Task: estimate the r²SCAN result for a (011)-oriented surface of IrRhY in Imma (outermost layer half a layer of Rh, subsurface Y).
Answer: directionally averaged tensile surface stress 3.2 N/m

Task: estimate the r2SCAN with HSE06 band edges result for a Ni_Bi center in Ba₂Bi₂O₅ in P2₁/c (in the growth that favours it most).
Answer: formation energy (charge -3, Fermi level at VBM) 8.29 eV